CCCHCHC(C)CC adsorbed on Ru(10-15) / rev-vdW-DF2 / nearest-neighbour C_ads–Ru_surf distance: 2.00 Å / longest intra-adsorbate C-C bond length: 1.46 Å